Calculated properties

PBEsol run on Ga4Al2N3Sb3 (space group Cm) finished: V/N = 18.1 Å³ per atom